At the G0W0 from r2SCAN level, AgBi5Nb4O18 (Cm, No. 8) shows a quasi-particle gap from single-shot GW of 3.60 eV.
At the G0W0 from r2SCAN level, Ga2Te3 (Cc, No. 9) shows a quasi-particle gap from single-shot GW of 1.59 eV. When Ga2Te3 (F-43m) is measured, the band gap is 1.1 eV (298 K).
According to G0W0 from r2SCAN, ordered Ba1.5Sr0.5MgSi2O7 (Cm, No. 8) has a quasi-particle gap from single-shot GW of 7.56 eV.
At the G0W0 from r2SCAN level, Bi2SeS2 (Pnma, No. 62) shows a quasi-particle gap from single-shot GW of 1.82 eV.
According to G0W0 from r2SCAN, β-GaS (P63/mmc) has a quasi-particle gap from single-shot GW of 2.76 eV. Experiment gives GaS (P63/mmc) a band gap of 2.5 eV.
According to G0W0 from r2SCAN, LaP3O9 (C222_1, No. 20) has a quasi-particle gap from single-shot GW of 9.13 eV.